Computed values

rhombohedral Ru₃WO₈ (space group R-3) (+1.6% equibiaxial strain in (0001)) was studied in DFT (PBE), where its DOS near E_F (about ±0.4 eV) equals 0.652 states/eV per atom. Within PBE+D3(BJ), hexagonal NbPI (space group P-6m2) is found to have a ΔE_f of -0.32 eV/atom. A15 Ta₃Au was studied in DFT-LDA, where its DOS near E_F (about ±0.2 eV) equals 1.387 states/eV per atom. Within GW (G0W0 from LDA), orthorhombic InAlPSb (space group Pmm2) (uniaxially strained by -3% along [001], zero transverse strain) is found to have a calculated band-gap energy of 0.68 eV. Within r2SCAN meta-GGA, fcc Ir (space group Fm-3m) is found to have a DOS near E_F (about ±0.2 eV) of 0.838 states/eV per atom and an average v_F of 8.433 10⁵ m/s. Within SevenNet-l3i5+D3(BJ) (machine-learned potential), tetragonal HfZr₃O₈ (space group I-42m) (at 6 GPa) is found to have a V/N of 11.0 Å³/atom. Within DFT-LDA, triclinic CuFeV₄O₁₂ (space group P-1) ([100] axis strained uniaxially by +0.5%) is found to have a largest O–ligand distance in the first coordination shell of 2.003 Å and a mean ε_trans of 0.089 %. trigonal Cd₂BeS₂Se (space group P3m1) was studied in GLLB-SC, where its directionally averaged hole effective mass (harmonic mean) equals 0.472 m0.